Simulation summary

| Compound | Space group | Case | Method | Remark | Result |
|---|---|---|---|---|---|
| bond scission of adsorbed SiH$_2$Br$_2$ that gives SiHBr$_2$* and H* on tungsten (110) | - | - | r2SCAN+rVV10//rev-vdW-DF2 | the same calculation in rev-vdW-DF2 missed its lab check; it probably has a faster way to split; the saddle is mainly another motion than the bond's breaking; further bonds break past the saddle | energy barrier for the surface reaction from the adsorbed initial state 0.24 eV; apparent activation energy relative to the gas-phase reactant -3.07 eV |
| amorphous indium-zinc oxide (1:3 In:Zn) | - | O atom (bonded to 1 In and 3 Zn; 3.04 Å from the defect) at an O vacancy (charge +2; the missing O was bonded to 2 In and 2 Zn; nearest metals Zn at 2.3 Å, Zn at 2.4 Å, In at 2.5 Å, In at 2.6 Å and Zn at 2.9 Å) | HSE06 on r2SCAN geometries | such values missed their lab check; a learned potential made the glass; the sign means little, as η is near 1 | C_Q (e²qQ/h) of ¹⁷O -2.39 MHz |
| SiHCl$_2$ on the Si-terminated CoSi$_2$(111) surface bearing 0.7 1,4-diisopropyl-1,4-diazabutadiene ligands per nm² | - | 1.49 nm² cell, iPr-dad: 1,4-diisopropyl-1,4-diazabutadiene | r2SCAN+rVV10//rev-vdW-DF2 | the same calculation in rev-vdW-DF2 missed its lab check on clean surfaces; the clean surface's cell may differ in width | change in adsorption energy relative to the clean surface (positive = weaker binding) -0.26 eV |
| gas–solid reaction Rh(CH$_2$CHCH$_2$)$_3$(g) + 17/2 O$_3$(g) → Rh(s) + 9 CO$_2$(g) + 15/2 H$_2$O(g), written per Rh(CH$_2$CHCH$_2$)$_3$ molecule | - | - | optB88-vdW//rev-vdW-DF2 | this method missed its lab check, putting depositions too far uphill | reaction energy (electronic) -65.93 eV; Gibbs free energy of reaction at 200 °C and 1 bar partial pressure of each gas -70.13 eV; Gibbs free energy of reaction at 300 °C and 1 bar partial pressure of each gas -71.08 eV; Gibbs free energy of reaction at 400 °C and 1 bar partial pressure of each gas -72.03 eV |
| C on O's site near the interface of amorphous Al2O3 on β-Ga2O3(-201) | - | 0.8 Å from interface 1 on the β-Ga$_2$O$_3$ side | HSE06 | one site in one model; a metastable level; the defect moves or rebonds away from this site; includes a wider rearrangement of the stack; this method missed its lab check | defect transition energy (+6/+5) measured upward from the top of the β-Ga$_2$O$_3$ valence band 3.29 eV |
| dissociation of adsorbed WCl into adsorbed W and Cl on the Si-terminated (112) surface of tetragonal WSi$_2$ precovered with 12.1 Si per nm² | - | cell cross-section 1.24 nm^2 | r2SCAN+rVV10//rev-vdW-DF2 | the same calculation in rev-vdW-DF2 missed its lab check on clean surfaces' barriers; the surface itself rearranges; the layer rearranges into a higher form than its reference, and a lower one may exist | E$_a$ of the reverse step, with the products adsorbed apart as the reference 0.80 eV |
| short-circuited TiN(111)/wz-AlN(0001)/TiN(111) heterostructure with each electrode terminated by its Ti plane | - | 8 cation planes thick, rock-salt TiN strained to fit the film, abrupt single-domain model, with 2/3 N added for each outermost cation at its top interface, polarized away from the top interface, planes counted from the interface that the polarization points away from | r2SCAN+rVV10 | not checked against measurements; an electrode reconstructed | PDOS of cation plane 1 at the Fermi level 0.00072 per eV per cation; PDOS of cation plane 2 at the Fermi level 0.00011 per eV per cation; PDOS of cation plane 3 at the Fermi level 1.5e-05 per eV per cation; PDOS of cation plane 4 at the Fermi level 4.2e-06 per eV per cation; PDOS of cation plane 5 at the Fermi level 2.8e-05 per eV per cation; PDOS of cation plane 6 at the Fermi level 0.00017 per eV per cation |
| 4H-carborundum | - | Cl–Ti defect pair (Cl$_\text{C}$–Ti$_\text{Si}$), 4H polytype, charge -1, spin 1, on the quasi-cubic site of C and the quasi-cubic site of Si, about Cs symmetry, nucleus: Ti with 4 C at 2.05 to 2.47 Å and 1 Cl at 2.37 Å, part of the defect and with the most spin | PBEsol on HSE06 geometries | transition-metal guests' couplings missed their lab check; much of the isotropic part may be the PAW potential's error; the orbital term is left out, and may be large | ⁴⁷Ti isotropic hyperfine coupling constant 18.3 MHz |
| uncoated W$_2$N(001) in the tetragonal β-Mo$_2$N structure type | - | ordered monolayer of the carboxylic acid C5H10O2 (R-COOH → RCOO* + ½ H2, R = butyl), 2-molecule cell, 3.64 molecules/nm² | optB88-vdW on rev-vdW-DF2 geometries | this kind of calculation missed its lab check; such changes were mostly too negative; noisy by about 0.05 eV | work function shift ΔΦ on coating -1.41 eV |
| α-quartz silicon dioxide | P3$_2$21, #154 | N–Li defect pair (N$_\text{O}$–Li$_\text{i}$), charge +1, spin 1/2, about C1 symmetry, nucleus: Si with 3 O at 1.59 to 1.64 Å, 1 N at 1.72 Å and 1 Li at 2.58 Å, 1.72 Å from the atom with the most spin | r2SCAN on HSE06 geometries | the isotropic part lacks core polarization | ²⁹Si isotropic hyperfine coupling constant 37.9 MHz; axial spin-dipolar term b of the ²⁹Si A-tensor (A∥ = a$_{iso}$ + 2b) -0.57 MHz |
| amorphous In-Ga-Zn oxide (In:Ga:Zn = 5:1:3) | - | O atom (bonded to 2 In and 1 Zn; to 2 In and 2 Zn without the defect; 2.90 Å from the defect) at an O vacancy holding one H (charge +1; as H on metal; the missing O was bonded to 1 In, 1 Ga and 1 Zn; nearest metals Ga at 1.7 Å, Zn at 1.8 Å, In at 2.3 Å, Zn at 3.4 Å and In at 3.5 Å) | LAK on r2SCAN geometries | such values missed their lab check; a learned potential made the glass | C_Q (e²qQ/h) of ¹⁷O 4.79 MHz |
| gas-phase dissociative electron attachment e⁻ + CuCp(N2) → Cu(N2)⁻ + Cp | - | - | CCSD(T)//ωB97X-D3(BJ) | not checked against measurements; some of this molecule's thresholds have a large triples correction | E$_{th}$ (thermochemical, 0 K) 2.61 eV |
| amorphous In-Ga-Zn-O (In:Ga:Zn = 1:4:1) | - | Ga atom (bonded to 3 O and 1 H; to 4 O without the defect; 1.48 Å from the defect) at an O vacancy holding one H (charge -1; as H on metal; the missing O was bonded to 2 Ga and 1 Zn; nearest metals Ga at 1.5 Å, Ga at 1.5 Å, Zn at 2.1 Å, Zn at 3.5 Å and Zn at 3.6 Å) | r2SCAN | not checked against measurements; a learned potential made the glass; metals trap two of the electrons, and in HSE06 such forms are almost never as stable as charge +1; without the cell's charged background, about 0.2 eV higher per unit of positive charge; with the core hole its sign may differ | initial-state chemical shift of the Ga 1s binding energy from its mean in the defect-free film -0.26 eV; defect-induced initial-state shift in the Ga 1s binding energy of the same atom -0.06 eV |
| N dangling-bond site backed by two Si with H added, close to the Si$_3$N$_4$/polar-Al$_{0.25}$Ga$_{0.75}$N interfaces | - | a-Si$_3$N$_4$/Al$_{0.25}$Ga$_{0.75}$N(000$\bar{1}$) N-face, interface 2, 3.4 Å into the a-Si$_3$N$_4$ | r2SCAN | one site in one model; a lower structure may be missing; the defect moves or rebonds away from this site; not checked against measurements | hydrogen binding energy relative to the interstitial 5.7 Å inside amorphous Si$_3$N$_4$, with the Fermi level at the Al$_{0.25}$Ga$_{0.75}$N conduction band minimum (positive if bound) 0.07 eV |
| vacant O site near the junction of GeO$_2$ with the (001) surface of Ge | - | 5.1 Å into the amorphous GeO2 from interface 2, total charge 0, reaction: Ge-Ge + a free H atom → Ge• + H-Ge, or a bridge of H | r2SCAN | one path at one site in one model; the start was held apart, and is no minimum; may include a change elsewhere in the stack; not checked against measurements | reaction energy (negative = exothermic) -2.20 eV |
| clean anatase (101) face of TiO$_2$ | - | reaction TiCl4 → TiCl3* + Cl* (dissociative adsorption), slab area 1.16 nm² per cell | r2SCAN+rVV10 | - | ZPE(TS) − ZPE(adsorbed reactants) -0.03 eV; ΔZPE (separated reactants → transition state) 0.01 eV; ZPE correction to the pre-reaction adsorption energy 0.03 eV; zero-point energy correction to ΔE$_{rxn}$ (separated reactants → product) 0.03 eV |
| thermal ALD of Ir on Ir(211) using CpIr(COD) and H$_2$ | - | doses: 10 Pa for 2 s then 100 Pa for 10 s, with 5 s purges, cod: 1,5-cyclooctadiene | a mean-field microkinetic model on r2SCAN+rVV10//rev-vdW-DF2 (worse than guessing on published processes) | this model missed its lab check; every site acts as a step edge in the model; the precursor already loosens a ligand as it lands; the model has no sink for the precursor's carbon, so any that stays limits growth | minimum ALD-window substrate temperature (50–400 °C scanned) 275 °C |
| amorphous indium-gallium oxide (2:1 In:Ga) | - | In atom (bonded to 6 O; 4.00 Å from the defect) at an O vacancy holding two H (charge 0; as two H on metals; the missing O was bonded to 4 In; nearest metals In at 2.2 Å, In at 2.2 Å, In at 2.3 Å, In at 2.4 Å and Ga at 3.7 Å) | r2SCAN | not checked against measurements; a learned potential made the glass; with the core hole its sign may differ | initial-state chemical shift of the In 1s binding energy from its mean in the defect-free film -0.08 eV; defect-induced initial-state shift in the In 1s binding energy of the same atom -0.02 eV |
| a-SiO$_2$ of ordinary density, built by bond switching, containing one interstitial Ir atom | - | charge q = +3, E$_F$ − E$_{VBM}$ = E$_g$/2, mean of the per-cell minimum-energy sites | PBEsol on r2SCAN geometries | not checked against measurements; the glass is a bond-switching model | solution energy relative to bulk Ir 11.80 eV; solution energy relative to an isolated Ir atom 3.43 eV |
| β-Si3N4(0001) with 6.0 NH2 and 6.0 NH per nm² | - | reaction N-H* + Al2Me6 → N-Al2Me5* + CH4 (first ligand exchange), 1.50 nm² cell | HSE06-D3(BJ)//r2SCAN+rVV10 | not checked against measurements; a bond of the adsorbed molecule has already changed | E$_{ads}$ before reaction (negative = bound) -1.29 eV |
| Mg substituting for Ti at the (131) twin boundary in C54 TiSi2 | - | 1.37 solute atoms per nm², with a the shortest axis and c the longest | PBEsol | not checked against measurements | lowest segregation energy relative to the same kind of site in bulk TiSi$_2$ (negative if bound) -0.49 eV |
| silicon-rich a-SiN:H ([H] = 13 at.%, cell composition Si$_{52}$N$_{56}$H$_{16}$) | - | reaction Si-H + NH3 → Si-NH2 + H2 of one molecule with one Si-H bond, at one 1.48 Å Si–H bond selected for a low transition-state energy, attacked Si coordinated by 1 H and 3 N, leaving H by 1 Si | r2SCAN+rVV10 | barely checked against measurements; the glass is a bond-switching model; other bonds change too; probably about 0.2 eV too low, to judge by coupled cluster on molecules; a higher saddle may lie on the way | E$_{TS}$ (vs. free gas + empty glass) 0.77 eV |
| gaseous Zr(OMe)4(NCMe) | - | name: (acetonitrile)tetramethoxozirconium | binary-encounter-Bethe (BEB) theory on G0W0 levels//ωB97X-D3(BJ) | not checked against measurements | total electron-impact ionization cross section at 10 eV 0.288 Å²; total electron-impact ionization cross section at 12 eV 1.83 Å²; total electron-impact ionization cross section at 15 eV 4.57 Å²; total electron-impact ionization cross section at 20 eV 11.3 Å²; total electron-impact ionization cross section at 30 eV 21.2 Å²; total electron-impact ionization cross section at 50 eV 29.8 Å² |
| interstitial H near the interface of SiO2 on relaxed Si0.25Ge0.75(001) | - | 1.2 Å into the amorphous SiO2 from interface 2, bonded to 1 Ge at charge +1, bonded to 1 Si at charge -1, Fermi level at the VBM of Si0.25Ge0.75, against H2 molecules | r2SCAN | one site in one model; not checked against measurements | defect formation energy in charge state +1 1.21 eV |